DFT results

Task: estimate the r2SCAN meta-GGA result for As on Zn's site in wurtzite ZnO (P63mc) (charge +3, atom: Zn with 4 O at 1.92 to 2.24 Å, 3.4 Å from the defect).
Answer: net Bader charge on Zn in the ground state 1.28 e and Bader charge difference Δq of Zn (defective minus pristine crystal) 0.01 e

Task: estimate the r²SCAN on r²SCAN+rVV10 geometries result for a surface Zn atom (bonded to 3 O, and to O of the adsorbate; 1.6 Å below the adsorbate-free surface's top heavy atom) beside intact adsorbed Si(OEt)4 on bare, unpassivated amorphous InGaZnO₄ (coverage 0.86 per nm²) (remark: one small patch, and a learned potential made the glass; at best metastable, as a reacted form is lower).
Answer: Zn Bader charge (ground state) 1.32 e and final-state Bader charge of Zn, including the core-hole charge 1.91 e